DFT results

scotlandite (lead sulfite) by DFT-r2SCAN => total magnetic moment per atom 0.00 μB/atom
Li4TiAlB4 (space group R-3m) by DFT-r2SCAN => total magnetic moment per atom 0.00 μB/atom
Pd5SnP (space group P4/mmm) by DFT-r2SCAN => total magnetic moment per atom 0.00 μB/atom
NiHfS2Br2 (space group R-3m) by r²SCAN+rVV10 (remark: the magnetic order is undecided) => total magnetic moment per atom 0.33 μB/atom
Ca2AsBr (space group R-3m) by HSE06+D3 => total magnetic moment per atom 0.00 μB/atom
MgGeSiO5 (space group C2/c) by DFT-HSE06 => total magnetic moment per atom 0.00 μB/atom
Cs2NbO3F (space group Cm) by r²SCAN+rVV10 => total magnetic moment per atom 0.00 μB/atom
bismuth manganite (space group R3c) by DFT-r2SCAN => total magnetic moment per atom 0.80 μB/atom; vs experiment: BiMnO3 (phase not stated): saturation moment per atom = 0.72 μB (bulk, low temperature, per perovskite unit cell)
HfTiNb2 (space group Fm-3m) by DFT-r2SCAN => total magnetic moment per atom 0.29 μB/atom
POBr3 (space group R3m) by r²SCAN+rVV10 => total magnetic moment per atom 0.00 μB/atom
Mg2ZnTe (space group Fm-3m) by r²SCAN+rVV10 => total magnetic moment per atom 0.00 μB/atom
SrIn4 (space group I4/mmm) by DFT-r2SCAN => total magnetic moment per atom 0.00 μB/atom
Ti5Rh4Cd7 (space group P4/mmm) by DFT-r2SCAN (remark: the magnetic order is undecided) => total magnetic moment per atom 0.00 μB/atom
strontium hafnate (space group Cmcm) by DFT-PBE => total magnetic moment per atom 0.00 μB/atom
Y2PPo (space group R-3m) by r²SCAN+rVV10 => total magnetic moment per atom 0.00 μB/atom
Cr6IrSi (space group Pm-3) by DFT-r2SCAN => total magnetic moment per atom 0.00 μB/atom
M'-YTaO4 (space group P2/c) by DFT-r2SCAN => total magnetic moment per atom 0.00 μB/atom
LaIrB (space group P213) by DFT-r2SCAN => total magnetic moment per atom 0.00 μB/atom
Zr5Si3C (space group P63/mcm) by DFT-r2SCAN => total magnetic moment per atom 0.00 μB/atom
ZrTe2Se (space group P21/m) by r²SCAN+rVV10 => total magnetic moment per atom 0.00 μB/atom
MoBr2F (space group C2/m) by rev-vdW-DF2 => total magnetic moment per atom 0.00 μB/atom
LiHfON (space group Pmmn) by r²SCAN+D4 => total magnetic moment per atom 0.00 μB/atom
Sr2NiCu (space group P63/mmc) by DFT-r2SCAN => total magnetic moment per atom 0.00 μB/atom
Li2LaMg (space group Cmcm) by DFT-r2SCAN => total magnetic moment per atom 0.00 μB/atom